Calculated properties

## orthorhombic CaPt₂Y(110) surface (Amm2), 10.0 Å thick layer
DFT (r2SCAN) results
⟨dNN⟩: 2.816 Å
vertical distance between the film's topmost and bottommost nuclei: 8.844 Å
minimum atomic pair distance r_min: 2.757 Å

## AgGaTe2 (P21/c), (100) surface, 7.6 Å film
hybrid DFT (HSE06) results
⟨dNN⟩: 2.633 Å
vertical distance between the film's topmost and bottommost nuclei: 5.224 Å
minimum atomic pair distance r_min: 2.617 Å

## tetragonal GaRh₂V(100) surface (I4/mmm), 5.9 Å thick layer
DFT (r2SCAN) results
⟨dNN⟩: 2.556 Å
vertical distance between the film's topmost and bottommost nuclei: 4.388 Å
minimum atomic pair distance r_min: 2.505 Å

## trigonal Cl₆KRb₂Rh(11-20) surface (P-3m1), 10.5 Å thick layer
hybrid DFT (HSE06) results
⟨dNN⟩: 2.598 Å
vertical distance between the film's topmost and bottommost nuclei: 10.33 Å
minimum atomic pair distance r_min: 2.343 Å

## orthorhombic Rh₆ScZr₅(010) surface (Cmmm), 6.9 Å thick layer
DFT (r2SCAN) results
⟨dNN⟩: 2.746 Å
vertical distance between the film's topmost and bottommost nuclei: 4.782 Å
minimum atomic pair distance r_min: 2.655 Å

## orthorhombic CuPt₂(001) surface (Pnma), 16.2 Å thick layer
DFT (r2SCAN) results
⟨dNN⟩: 2.615 Å
vertical distance between the film's topmost and bottommost nuclei: 14.66 Å
minimum atomic pair distance r_min: 2.564 Å

## monoclinic Nb₂S₆W (C2/m), two-dimensional crystal, 2 layers thick
r2SCAN+D3(BJ) results
⟨dNN⟩: 2.418 Å
vertical height h between the lowest and highest atoms: 9.274 Å
mean layer spacing: 6.043 Å

## AgCu3 (P4/nmm), (100) surface, 8.2 Å film
DFT (r2SCAN) results
⟨dNN⟩: 2.496 Å
vertical distance between the film's topmost and bottommost nuclei: 6.877 Å
minimum atomic pair distance r_min: 2.412 Å